Q: What does r²SCAN give for an O atom (of a hydroxyl; neighbours Ga at 1.98 Å (which has 4 O), In at 2.32 Å (5 O); H at 0.962 Å; 0.96 Å from the defect) at interstitial H (charge -1; as a hydroxyl; nearest metals Ga at 2.6 Å, In at 2.9 Å, In at 3.0 Å, Ga at 3.8 Å and Zn at 3.8 Å) in a-InGaZnO4 at a low density of 4.75 g/cm³ (remark: such values missed their lab check; a learned potential made the glass; metals trap two of the electrons, and in HSE06 such forms are almost never as stable as charge +1)?
A: The ¹⁷O quadrupole coupling C_Q (eQV_zz/h) is -7.80 MHz and the asymmetry ηQ of the quadrupole coupling tensor is 0.51.